Q: What does HSE06@PBE give for a free-standing 2D crystal of ordered In0.5Ga0.5S0.5Se0.5 (2L, θ = 0°, S-over-hollow registry)?
A: The theoretical direct band gap is 1.984 eV.

Task: estimate the GGA-PBEsol result for zirconium(III) nitride (space group P63/mmc).
Answer: DOS near E_F (about ±0.4 eV) 0.369 states/eV per atom

Task: estimate the GLLB-SC result for ordered Ba0.5Sr0.5TiO3 (space group Pmma) (m/n superlattice, m = 2, n = 2).
Answer: m_e* 0.76 m_e

Task: estimate the GGA-PBEsol result for InGaNAs (space group Pc) (m/n superlattice, m = 2, n = 2).
Answer: cell volume per atom 18.8 Å³/atom